Calculated properties

| crystal | symmetry | theory | result |
|---|---|---|---|
| Sr3Mg2In7 | R-3m | r²SCAN | PDOS(E_F) of strontium 4d orbitals per eV per atom of Sr 0.42; PDOS(E_F) of indium 5s orbitals per eV per atom of In 0.095; PDOS(E_F) of indium 5p orbitals per eV per atom of In 0.36 |
| Ru-Rh-Al compound RuRhAl2 | P4/mmm, no. 123 | r²SCAN | PDOS(E_F) of ruthenium 4d orbitals per eV per atom of Ru 0.76; PDOS(E_F) of rhodium 4d orbitals per eV per atom of Rh 0.31; PDOS(E_F) of aluminum 3p orbitals per eV per atom of Al 0.13 |
| BaGeF | R-3m, no. 166 | r²SCAN | PDOS(E_F) of barium 5d orbitals per eV per atom of Ba 0.025; PDOS(E_F) of germanium 4s orbitals per eV per atom of Ge 0.003; PDOS(E_F) of germanium 4p orbitals per eV per atom of Ge 0.046; PDOS(E_F) of fluorine 2p orbitals per eV per atom of F 0.002 |
| Ca-Mg compound Ca3Mg | Pm-3m, no. 221 | r²SCAN | PDOS(E_F) of calcium 3d orbitals per eV per atom of Ca 0.98 |
| Ti5NbRu4 | P4/mmm | r²SCAN | PDOS(E_F) of titanium 3d orbitals per eV per atom of Ti 0.51; PDOS(E_F) of niobium 4d orbitals per eV per atom of Nb 0.90; PDOS(E_F) of ruthenium 4d orbitals per eV per atom of Ru 0.14 |
| AlZn2CuIr2Zr3 | Amm2, no. 38 | r²SCAN | PDOS(E_F) of zirconium 4d orbitals per eV per atom of Zr 0.77; PDOS(E_F) of iridium 5d orbitals per eV per atom of Ir 0.43; PDOS(E_F) of copper 3d orbitals per eV per atom of Cu 0.077; PDOS(E_F) of zinc 3d orbitals per eV per atom of Zn 0.011; PDOS(E_F) of aluminum 3p orbitals per eV per atom of Al 0.54 |
| La2Ni3AlSn4 | P-4m2 | r²SCAN | PDOS(E_F) of lanthanum 5d orbitals per eV per atom of La 0.56; PDOS(E_F) of lanthanum 4f orbitals per eV per atom of La 0.088; PDOS(E_F) of nickel 3d orbitals per eV per atom of Ni 0.47; PDOS(E_F) of aluminum 3p orbitals per eV per atom of Al 0.13; PDOS(E_F) of tin 5s orbitals per eV per atom of Sn 0.029; PDOS(E_F) of tin 5p orbitals per eV per atom of Sn 0.26 |
| strontium manganese nickel phosphide SrMnNiP2 | I-4m2, no. 119 | r²SCAN | PDOS(E_F) of strontium 4d orbitals per eV per atom of Sr 0.21; PDOS(E_F) of manganese 3d orbitals per eV per atom of Mn 0.28; PDOS(E_F) of nickel 3d orbitals per eV per atom of Ni 0.53; PDOS(E_F) of phosphorus 3p orbitals per eV per atom of P 0.28 |
| Ca-Au-In compound Ca3Au9In2 | Immm, no. 71 | r²SCAN | PDOS(E_F) of calcium 3d orbitals per eV per atom of Ca 0.25; PDOS(E_F) of gold 5d orbitals per eV per atom of Au 0.058; PDOS(E_F) of indium 5s orbitals per eV per atom of In 0.091; PDOS(E_F) of indium 5p orbitals per eV per atom of In 0.49 |
| Y-Mg-Cu compound Y5Mg16Cu5 | Cmcm, no. 63 | r²SCAN | PDOS(E_F) of yttrium 4d orbitals per eV per atom of Y 1.13; PDOS(E_F) of copper 3d orbitals per eV per atom of Cu 0.072 |
| VOI2 | Immm, no. 71 | r²SCAN+U+rVV10 | PDOS(E_F) of vanadium 3d orbitals per eV per atom of V 0.093; PDOS(E_F) of oxygen 2p orbitals per eV per atom of O 0.019; PDOS(E_F) of iodine 5p orbitals per eV per atom of I 0.12 |
| Hf5Ti5Sn6 | Amm2 | r²SCAN | PDOS(E_F) of hafnium 5d orbitals per eV per atom of Hf 0.59; PDOS(E_F) of titanium 3d orbitals per eV per atom of Ti 1.08; PDOS(E_F) of tin 5s orbitals per eV per atom of Sn 0.006; PDOS(E_F) of tin 5p orbitals per eV per atom of Sn 0.068 |
| LaCoPdSi2 | I-4m2 | r²SCAN | PDOS(E_F) of lanthanum 5d orbitals per eV per atom of La 0.53; PDOS(E_F) of lanthanum 4f orbitals per eV per atom of La 0.066; PDOS(E_F) of cobalt 3d orbitals per eV per atom of Co 0.53; PDOS(E_F) of palladium 4d orbitals per eV per atom of Pd 0.18; PDOS(E_F) of silicon 3p orbitals per eV per atom of Si 0.24 |
| orthorhombic copper(II) selenide | - | r²SCAN+rVV10 | PDOS(E_F) of copper 3d orbitals per eV per atom of Cu 0.32; PDOS(E_F) of selenium 4p orbitals per eV per atom of Se 0.48 |
| Sr-Ni-Ru-In compound Sr2NiRuIn4 | Amm2, no. 38 | r²SCAN | PDOS(E_F) of strontium 4d orbitals per eV per atom of Sr 0.37; PDOS(E_F) of nickel 3d orbitals per eV per atom of Ni 0.42; PDOS(E_F) of ruthenium 4d orbitals per eV per atom of Ru 1.28; PDOS(E_F) of indium 5s orbitals per eV per atom of In 0.047; PDOS(E_F) of indium 5p orbitals per eV per atom of In 0.45 |
| Ti3RhP2 | P-4m2 | r²SCAN | PDOS(E_F) of titanium 3d orbitals per eV per atom of Ti 1.19; PDOS(E_F) of rhodium 4d orbitals per eV per atom of Rh 0.40; PDOS(E_F) of phosphorus 3p orbitals per eV per atom of P 0.070 |